## LiNbO3 (space group R3c), LiNbO3-type structure, in uniaxial strain normal to (11-20), lateral lattice held
r2SCAN meta-GGA results
in-plane normal stress along [1-100] at maximum stress (tension positive): 2.56 GPa
in-plane normal stress perpendicular to [1-100] at maximum stress (tension positive): 2.91 GPa

## Ru (space group P63/mmc), in uniaxial strain normal to (10-10), lateral lattice held
r2SCAN meta-GGA results
remark: past the first instability in r2SCAN
in-plane normal stress along [-12-10] at maximum stress (tension positive): 18.9 GPa
in-plane normal stress perpendicular to [-12-10] at maximum stress (tension positive): 25.7 GPa
shortest interatomic distance d(Ru–Ru) at the highest stress for pairs that were neighbours before straining: 2.68 Å
maximum Ru-Ru distance at maximum stress among pairs that are neighbors at zero strain: 3.11 Å

## AlN (space group P6$_3$mc), B4 structure, biaxial tension with ε$_{xx}$ = ε$_{yy}$ and σ$_{zz}$ = 0, z ⊥ (0001)
r2SCAN meta-GGA results
in-plane normal stress along [2-1-10] at maximum stress (tension positive): 25.2 GPa
in-plane normal stress perpendicular to [2-1-10] at maximum stress (tension positive): 25.2 GPa
shortest Al–N bond length at peak stress among bonds present in the unstrained crystal: 1.91 Å
length of the longest original Al–N bond at the stress maximum: 1.97 Å

## Al (space group Fm-3m), uniaxial strain ε$_{zz}$, z ⊥ (110), ε$_{xx}$ = ε$_{yy}$ = ε$_{xy}$ = 0
r2SCAN meta-GGA results
remark: past the first instability in r2SCAN
in-plane normal stress along [001] at maximum stress (tension positive): 10.6 GPa
in-plane normal stress perpendicular to [001] at maximum stress (tension positive): 9.57 GPa
shortest interatomic distance d(Al–Al) at the highest stress for pairs that were neighbours before straining: 2.82 Å
maximum Al-Al distance at maximum stress among pairs that are neighbors at zero strain: 3.67 Å

## CoSi$_2$ (space group Fm-3m), fluorite-type structure, in uniaxial strain normal to (100), lateral lattice held
r2SCAN meta-GGA results
remark: run without spin, though a magnetic state lies lower at the highest stress; past the first instability in r2SCAN
in-plane normal stress along [010] at maximum stress (tension positive): 20.1 GPa
in-plane normal stress perpendicular to [010] at maximum stress (tension positive): 20.1 GPa
shortest interatomic distance d(Si–Si) at the highest stress for pairs that were neighbours before straining: 2.66 Å
maximum Si-Si distance at maximum stress among pairs that are neighbors at zero strain: 3.93 Å
shortest Co–Si bond length at peak stress among bonds present in the unstrained crystal: 2.72 Å
length of the longest original Co–Si bond at the stress maximum: 2.72 Å

## Si (space group Fd-3m), uniaxial strain ε$_{zz}$, z ⊥ (111), ε$_{xx}$ = ε$_{yy}$ = ε$_{xy}$ = 0
r2SCAN meta-GGA results
in-plane normal stress along [1-10] at maximum stress (tension positive): 2.93 GPa
in-plane normal stress perpendicular to [1-10] at maximum stress (tension positive): 2.93 GPa
shortest interatomic distance d(Si–Si) at the highest stress for pairs that were neighbours before straining: 2.41 Å
maximum Si-Si distance at maximum stress among pairs that are neighbors at zero strain: 2.78 Å